First-principles data

Calculations on the (11-20) surface of Hg2Zn3Se2Te3 (R3m) (4.3 Å film) with BEEF-vdW yield a conduction band minimum below the vacuum level of 3.96 eV.